formula	symmetry	system	method	remark	result
Ga₂Al₃O₈	C2/m	S_{O} (site 1 of 3), 1-in-16 replacement	DFT (r2SCAN)	-	density of states within about 0.4 eV of the Fermi level 0.323 states/eV per atom
Ba₂YAuO₆	Fm3̄m	neutral V_{O}, 40-site supercell, all Δμ = 0 relative to the elemental phases	hybrid DFT (HSE06)	doubtful: it includes the strain energy of another functional's geometry	defect formation energy 1.23 eV